When orthorhombic FeMnMg14O16 [Pmmm] is calculated with r2SCAN+U, the number of 3d electrons per manganese atom in filled states is 5.2, the band center ε_3d − E_VBM of occupied Mn states is -2.86 eV, the number of 3d electrons per iron atom in filled states is 6.2, the band center ε_3d − E_VBM of occupied Fe states is -3.33 eV, the number of 2p electrons per oxygen atom in filled states is 5.5 and the band center ε_2p − E_VBM of occupied O states is -4.16 eV. When monoclinic InMnSrCl5 [C2/c] is calculated with r2SCAN+U+rVV10, the calculated lowest direct bandgap is 3.95 eV.